Crystal, Symmetry, Theory, Calculated band gap [eV]
Ga4P3Bi, No. 121, DD-RSH-CAM, 1.03